Within r2SCAN with HSE06 band edges, the InGaAs₂(110)–RhTe interface (remark: this method failed its lab check) is found to have a Schottky barrier to the conduction band of 0.02 eV and a Schottky barrier to the valence band of 0.49 eV.

a vertical Sb₂Te₃/MoSi₂N₄ heterostructure of monolayers was studied in HSE06 with r2SCAN's spin-orbit shift, where its theoretical E_g(bottom layer) equals 2.396 eV and its theoretical E_g(top layer) equals 0.718 eV.

Within r2SCAN+rVV10, the cubic AlAs(110)/tetragonal CuInSe₂(110) interface is found to have a ΔE_v (film relative to the substrate) of -0.58 eV.

Within r²SCAN, ScAs on GaN(0001) is found to have a γ_int of 0.02 J/m^2.